Calculated properties

formula  theory  lattice parameter a [Å]  crystallographic density D<sub>x</sub> [g cm⁻³]  mean nearest-neighbour (NN) spacing [Å]  average nearest-neighbor distance for bromine atoms [Å]
vacancy-ordered double perovskite Cs<sub>2</sub>RuBr<sub>6</sub>  r2SCAN meta-GGA  10.75  4.524  2.791  2.501